DFT results

With r2SCAN meta-GGA, we obtain for Mg on the Co site (Mg_Co) in Co2HfSi2 [I4/mmm] (1 of 10 replaced) a cell parameter a of 3.728 Å, a lattice constant c of 9.665 Å, a mean dopant-site bond length (CN = 4) of 2.388 Å and a volumetric strain based on volume per atom of 2.780 %.

Calculations on a 2D form of Mo3S5Te with r2SCAN meta-GGA yield a cell parameter a of 3.245 Å, a unit-cell parameter b of 16.77 Å and a thickness excluding van der Waals radii of 3.533 Å.

With r2SCAN meta-GGA, we obtain for O on the N site (O_N) (site 4 of 4) in TaNb2N3 [Imm2] (1 of 12 replaced) a cell parameter a of 2.946 Å, a unit-cell parameter b of 17.31 Å, a lattice constant c of 5.104 Å, a mean dopant-site bond length (CN = 6) of 2.251 Å and a volumetric strain based on volume per atom of 0.136 %.

With r2SCAN meta-GGA, we obtain for Au on the Cu site (Au_Cu) in NiCuAl2 [Fm-3m] (1 of 8 replaced) a cell parameter a of 5.843 Å, a mean dopant-site bond length (CN = 8) of 2.597 Å and a volumetric strain based on volume per atom of 1.742 %.

With r2SCAN meta-GGA, we obtain for Ti substituting for Hf in HfRuGa5 [P4/mmm] (1 in 4) a cell parameter a of 4.167 Å, a lattice constant c of 6.653 Å, a mean dopant-site bond length (CN = 14) of 2.932 Å and a volumetric strain based on volume per atom of -1.020 %.

With r2SCAN meta-GGA, we obtain for MgAgF4 [P21/c] a cell parameter a of 5.490 Å, a unit-cell parameter b of 4.935 Å and a lattice constant c of 5.518 Å.

Calculations on In4AlP3Sb2 [Imm2] with HSE06 hybrid DFT yield a cell parameter a of 4.281 Å, a unit-cell parameter b of 4.308 Å, a lattice constant c of 30.36 Å, a ρ of 4.879 g/cm³, an average nearest-neighbor distance of 2.600 Å and a mean separation ⟨d⟩ between aluminum and its 4 closest neighbors of 2.553 Å.

Calculations on Hg2GeTe4 [C2] with DFT (PBEsol) yield a cell parameter a of 8.608 Å, a unit-cell parameter b of 11.98 Å, a lattice constant c of 6.083 Å, a ρ of 7.358 g/cm³, an average nearest-neighbor distance of 2.678 Å and a mean separation ⟨d⟩ between mercury and its 4 closest neighbors of 2.835 Å.

With r2SCAN meta-GGA, we obtain for Ca substituting for Cr in C11b Cr2Al [I4/mmm] (1 in 18) a cell parameter a of 2.984 Å, a lattice constant c of 8.705 Å, a mean dopant-site bond length (CN = 4) of 2.574 Å and a volumetric strain based on volume per atom of 4.621 %.

Calculations on Cs2Se2O5 [P1] with DFT (PBEsol) yield a cell parameter a of 5.358 Å, a unit-cell parameter b of 6.086 Å and a lattice constant c of 7.996 Å.

Calculations on Sb on the In site (Sb_In) (site 1 of 2) in In3Te4 [R-3m] (1 of 12 replaced) with r²SCAN+rVV10 yield a cell parameter a of 4.287 Å, a lattice constant c of 41.03 Å, a mean dopant-site bond length (CN = 6) of 3.056 Å and a volumetric strain based on volume per atom of 0.558 %.

Calculations on V6Ge2P [P31m] with r2SCAN meta-GGA yield a cell parameter a of 6.659 Å and a lattice constant c of 3.128 Å.

With r2SCAN meta-GGA, we obtain for C on the N site (C_N) in CaSnN2 [I-42d] (1 of 16 replaced) a cell parameter a of 5.673 Å, a lattice constant c of 7.896 Å, a mean dopant-site bond length (CN = 2) of 2.158 Å and a volumetric strain based on volume per atom of 0.651 %.

With r2SCAN meta-GGA, we obtain for a 2D form of NiTa2Se6 a cell parameter a of 3.408 Å, a unit-cell parameter b of 18.56 Å and a thickness excluding van der Waals radii of 3.756 Å.

Calculations on In2AlBAs4 [Amm2] with r2SCAN meta-GGA yield a cell parameter a of 3.989 Å, a unit-cell parameter b of 7.971 Å, a lattice constant c of 11.57 Å, a ρ of 5.118 g/cm³, an average nearest-neighbor distance of 2.332 Å and a mean nearest-neighbor distance d_NN(As) of 2.252 Å.

Calculations on Cd3HgZn2Te6 [Pm] with r2SCAN meta-GGA yield a cell parameter a of 7.860 Å, a unit-cell parameter b of 4.522 Å and a lattice constant c of 11.11 Å.

With HSE06 hybrid DFT, we obtain for Pb substituting for Ge in CaGeO3 perovskite [Pnma] (1 in 8) a cell parameter a of 5.371 Å, a unit-cell parameter b of 7.535 Å, a lattice constant c of 5.316 Å, a mean dopant-site bond length (CN = 6) of 2.090 Å and a volumetric strain based on volume per atom of 4.178 %.

Calculations on Ti on the Hf site (Ti_Hf) (14-fold site) in Hf3P [I-4] (4.17% Ti substitution) with r2SCAN meta-GGA yield a cell parameter a of 10.70 Å, a lattice constant c of 5.265 Å, an avg. dopant–NN distance of 2.624 Å and a volumetric strain based on volume per atom of -0.665 %.

Calculations on Ru on the Co site (Ru_Co) in Fe6Co2PdNi3 [P2/m] (1 of 4 replaced) with DFT (PBEsol) yield a cell parameter a of 5.033 Å, a unit-cell parameter b of 3.567 Å, a lattice constant c of 7.915 Å, a mean dopant-site bond length (CN = 12) of 2.553 Å and a volumetric strain based on volume per atom of 0.696 %.

With r2SCAN meta-GGA, we obtain for Ga on the Zn site (Ga_Zn) in BaMgZn2Al2 [P-3m1] (1 of 8 replaced) a cell parameter a of 4.469 Å, a lattice constant c of 7.934 Å, a mean dopant-site bond length (CN = 3) of 2.605 Å and a volumetric strain based on volume per atom of 0.110 %.

Calculations on Sn on the In site (Sn_In) in Ag2In2SeTe3 [C2] (1 of 8 replaced) with r2SCAN meta-GGA yield a cell parameter a of 14.15 Å, a unit-cell parameter b of 6.449 Å, a lattice constant c of 6.427 Å, a mean dopant-site bond length (CN = 4) of 2.869 Å and a volumetric strain based on volume per atom of 0.800 %.

Calculations on Cd on the Al site (Cd_Al) in RuAl2 [I4/mmm] (1 of 32 replaced) with r2SCAN meta-GGA yield a cell parameter a of 3.130 Å, a lattice constant c of 8.485 Å, a mean dopant-site bond length (CN = 14) of 2.845 Å and a volumetric strain based on volume per atom of 0.969 %.

With r2SCAN meta-GGA, we obtain for Ti3AuAl2 [P4/mmm] a cell parameter a of 2.843 Å and a lattice constant c of 12.04 Å.

With r2SCAN meta-GGA, we obtain for Hf2PSe [R3m] a cell parameter a of 3.641 Å, a lattice constant c of 19.61 Å, a ρ of 10.33 g/cm³, an average nearest-neighbor distance of 2.589 Å and a minimum atomic pair distance r_min of 2.527 Å.

With r2SCAN meta-GGA, we obtain for LaVNiP2 [I-4m2] a cell parameter a of 3.851 Å and a lattice constant c of 11.73 Å.

Calculations on Cd substituting for V in tetragonal zircon BiVO4 [I41/amd] (1 in 6) with DFT (PBEsol) yield a cell parameter a of 7.169 Å, a lattice constant c of 6.597 Å, a mean dopant-site bond length (CN = 4) of 2.117 Å and a volumetric strain based on volume per atom of -0.774 %.

With r2SCAN meta-GGA, we obtain for Ge2SiC [R3m] a cell parameter a of 3.574 Å and a lattice constant c of 36.20 Å.

Calculations on Au on the Ru site (Au_Ru) in CaRu2Ga3 [Cmcm] (1 of 8 replaced) with r2SCAN meta-GGA yield a cell parameter a of 9.716 Å, a unit-cell parameter b of 7.867 Å, a lattice constant c of 5.714 Å, a mean dopant-site bond length (CN = 8) of 2.709 Å and a volumetric strain based on volume per atom of 0.920 %.

Calculations on Mo on the Ti site (Mo_Ti) (13-fold site) in Ti4In2C [I41/amd] (1 of 16 replaced) with r2SCAN meta-GGA yield a cell parameter a of 4.202 Å, a lattice constant c of 25.66 Å, an avg. dopant–NN distance of 2.169 Å and a volumetric strain based on volume per atom of -0.713 %.

With r2SCAN meta-GGA, we obtain for CdTa2O6 [C2/m] a cell parameter a of 9.997 Å, a unit-cell parameter b of 3.799 Å, a lattice constant c of 7.075 Å, a ρ of 7.833 g/cm³, an average nearest-neighbor distance of 1.918 Å and a conventional-cell β of 115.8 degrees.

Calculations on SrInB2O6 [R-3] with r2SCAN meta-GGA yield a cell parameter a of 5.005 Å and a lattice constant c of 17.29 Å.

Calculations on Mg4Au2Zn [R-3m] with r2SCAN meta-GGA yield a cell parameter a of 4.574 Å and a lattice constant c of 21.98 Å.